- TaNbO₂Br₄I₂ (Cm, no. 8): r2SCAN+D3(BJ) atomic volume 28.0 Å³/atom
- ZrN (P-62m): DFT (PBEsol) density of electronic states g(E) within roughly 0.2 eV on either side of the Fermi level 0.701 states/eV per atom
- WNbRuNi (Pmmm, no. 47): PET-OMat-S (machine-learned potential) (remark: without LO-TO splitting) highest-frequency Γ mode without LO–TO splitting 251 cm-1
- Ta₂C (P3̄1m, no. 162): SOGGA11 enthalpy of formation -0.78 eV/atom; vs lab value: Ta2C (P-3m1): formation enthalpy -197.5 kJ/mol, or -0.6823 eV/atom (298 K)
- MgZnCdHgSe4 (I-4): HSE06 hybrid DFT (remark: doubtful: it includes the strain energy of another functional's geometry) ΔE_mix vs. I4̄2m Mg₂CdHgSe₄ and I4̄2m Zn₂CdHgSe₄ 0.430 meV per atom
- Cs₃SO₄F (P4̄3m, no. 215): SevenNet-0 (machine-learned potential) polycrystalline longitudinal elastic wave velocity v_l 3.075 km s⁻¹, transverse sound velocity v_t of the polycrystalline aggregate 1.624 km s⁻¹, Debye temperature (elastic) 187.8 K
- BaScAgS₂Te (Cmcm, no. 63): DFT-LDA (remark: doubtful) directionally averaged hole effective mass (harmonic mean) 0.366 m₀
- YNi₂Si₂ (I4/mmm, no. 139), (110) biaxial strain, ε = -1%: HSE06 hybrid DFT density of electronic states g(E) within roughly 0.2 eV on either side of the Fermi level 0.400 states/eV per atom, strain energy 2.321 meV per atom, average in-plane normal stress (+ tensile, − compressive) -2.527 GPa
- Mg₄GeSe₃S₂ (Cm, no. 8): DFT (PBEsol) bulk modulus B 69 GPa
- BaCa2Mg (P4/mmm): HSE06 hybrid DFT bulk modulus B 15 GPa
- Ag₅InF₈ (I4̄, no. 82): vdW-DF2 (remark: doubtful: the gap is so narrow that the bands may be inverted) directionally averaged hole effective mass (harmonic mean) 3.425 m₀
- ScPdAs (F4̄3m, no. 216): r2SCAN meta-GGA calculated bandgap energy 0.56 eV
- Al₂NP (Pmn2₁, no. 31): r2SCAN meta-GGA minimum optical phonon frequency ω_min at the Γ point (imaginary modes negative) 108.3 cm-1, isotropic average of the lattice thermal conductivity tensor at 300 K 36.81 W/m-K, lattice thermal conductivity (κ_xx + κ_yy + κ_zz)/3 at 300 K with one isotope per element 36.82 W/m-K
- GaAlInBP₄ (Pm, no. 6): HSE06 hybrid DFT ρ_calc 3.736 g/cm³, avg. NN distance r_NN 2.203 Å, unit-cell parameter a 6.598 Å, b-axis length 3.754 Å, cell parameter along the c axis 6.643 Å, lattice angle β of the conventional cell 110.7 °
- YCo₂P₂ (I4/mmm, no. 139): revTPSS density of electronic states g(E) within roughly 0.2 eV on either side of the Fermi level 0.380 states/eV per atom, spin polarization around the Fermi energy 1.51 %, maximum spin magnetic moment on a single atom 0.700 Bohr magnetons
- In₂Au₂Ag (P3̄m1, no. 164): MACE-MPA-0 (machine-learned potential) enthalpy of formation -0.17 eV/atom
- HfZr₂Ir₆Pt₃ (C2/m, no. 12): TPSS (remark: doubtful: it includes the strain energy of another functional's geometry) ΔE_mix vs. P4/mmm ZrIr₂Pt and P4/mmm HfIr₂Pt 0.524 meV per atom
- greenockite (CdS), +1% strain applied along the [0001] axis: DD-r2SCANH calculated minimum direct band gap 2.520 eV; vs lab value: unstrained CdS (wurtzite, P63mc): band gap 2.5 eV
- InAl₂N₃ (I4̄m2, no. 119), +1.5% strain applied along the [110] axis: r2SCAN meta-GGA average transverse strain -0.525 %
- Al₆P₅As (C222, no. 21), +1.6% strain applied along the [010] axis: DFT (PBEsol) atomic volume 21.0 Å³/atom
- InGa₃AsSb₃ (Cm, no. 8), at a pressure of 6 GPa: HSE06 hybrid DFT calculated bandgap energy 0.00 eV
- SrSiTeO₆ (P6̄c2, no. 188): DFT (PBEsol) electron effective mass 0.54 m₀
- SrHg₂As₂ (R3̄m, no. 166): r2SCAN meta-GGA atomic volume 28.5 Å³/atom
- BeZnTe2 (I-42d): PBEsol+D3 directionally averaged hole effective mass (harmonic mean) 0.250 m₀